Calculated properties

Task: estimate the TASK result for orthorhombic YIrSi in Pnma.
Answer: density of states within about 0.4 eV of the Fermi energy 0.323 states/eV per atom

Task: estimate the vdW-DF-C09 result for P substituting for Se (site 3 of 3) in TiMo3S5Se3 in P3m1 (1 in 9).
Answer: density of states within about 0.4 eV of the Fermi energy 0.277 states/eV per atom

Task: estimate the r2SCAN+rVV10 result for Li on the Cu site (LiCu) in hexagonal Hf4CuGaC2 in P-6m2 (1 in 4).
Answer: density of states within about 0.4 eV of the Fermi energy 0.463 states/eV per atom

Q: What does GGA-PBEsol give for hexagonal La2PdAs2 in P63/mmc?
A: The density of states within about 0.4 eV of the Fermi energy is 0.265 states/eV per atom.

Task: estimate the SOGGA result for tetragonal Rh4Cu5 in I4/mmm.
Answer: density of states within about 0.4 eV of the Fermi energy 1.118 states/eV per atom

Q: What does r2SCAN+SOC give for tetragonal Mg4Au3Ga in P4/mmm?
A: The density of states within about 0.4 eV of the Fermi energy is 0.287 states/eV per atom.

Q: What does LDA give for neutral B in an interstitial position (B_i) in rhombohedral Y2Rh3Si in R-3m (24-atom cell)?
A: The density of states within about 0.4 eV of the Fermi energy is 0.485 states/eV per atom.

Task: estimate the r2SCAN-L result for In on the Sn site (InSn) in hexagonal ZrIrSn in P-62c (1 in 12).
Answer: density of states within about 0.4 eV of the Fermi energy 0.379 states/eV per atom